DFT-PBEsol gives GeSi2 in #74 (pressure: 6 GPa) (remark: doubtful: the gap is so narrow that the bands may be inverted) an orientationally averaged effective hole mass (harmonic average) of 0.193 m_0.
DFT-PBE predicts that Mg6ZnS7 in #166 has an orientationally averaged effective hole mass (harmonic average) of 0.959 m_0.
DFT-r2SCAN gives YPaO4 in #141 an orientationally averaged effective hole mass (harmonic average) of 1.118 m_0.
DFT-PBE predicts that Y2InAl2N5 in #160 has an orientationally averaged effective hole mass (harmonic average) of 0.631 m_0.
PBE+D3(BJ) predicts that HfSSe in #156 (under biaxial strain of +1.5% in the (0001) plane) has an orientationally averaged effective hole mass (harmonic average) of 0.270 m_0, an E_strain of 4.705 meV/atom and an average in-plane stress (σ_xx + σ_yy)/2 (tensile > 0) of 2.218 GPa.
DFT-PBEsol predicts that ScPb2SbO6 in #123 (-3% strain applied along the [110] axis) has an orientationally averaged effective hole mass (harmonic average) of 0.499 m_0 and a uniaxial stress (tension positive) of -8.528 GPa.
LAK gives AlB5N6 in #38 (remark: doubtful) an orientationally averaged effective hole mass (harmonic average) of 1.148 m_0.
DFT-r2SCAN predicts that ordered SrI0.25Br1.75 in #8 (fixed Ca4IBr7 cell) (remark: doubtful) has an orientationally averaged effective hole mass (harmonic average) of 2.312 m_0.